DFT results

Al1 Na1 Te2 (I-42d, tetragonal) (wavelength: 1550) was studied in at 1550 nm, r2SCAN carried to HSE06's gap by Miller's rule, where its maximum phase-matched effective nonlinear coefficient at 1550 nm equals 0.00 pm/V, its nonlinear optical figure of merit d²/n³ for phase matching at 1550 nm equals 0.00 pm²/V², its powder d_eff (λ = 1550 nm) equals 14.24 pm/V and its NLO coefficient d at 1550 nm for parallel fundamental and second-harmonic polarizations in the optimum orientation equals 19.46 pm/V.
PbLaAlS4 (P21) (wavelength: 1550) was studied in at 1550 nm, r2SCAN carried to HSE06's gap by Miller's rule, where its maximum phase-matched effective nonlinear coefficient at 1550 nm equals 15.09 pm/V, its nonlinear optical figure of merit d²/n³ for phase matching at 1550 nm equals 14.84 pm²/V², its powder d_eff (λ = 1550 nm) equals 12.90 pm/V and its maximum SHG coefficient d for parallel pump and harmonic polarizations at 1550 nm equals 17.41 pm/V.